Calculated properties

- Ba2ZnGe2S7 (P-42_1m): HSE06 hybrid DFT computed E_g (direct) 2.89 eV, computed fundamental gap including spin–orbit effects 2.85 eV
- cobalt triantimonide skutterudite: HSE06 hybrid DFT computed E_g (direct) 0.84 eV, computed fundamental gap including spin–orbit effects 0.65 eV [observed: band gap = 0.2 eV (skutterudite, approximate), band gap = 0.23 eV (skutterudite)]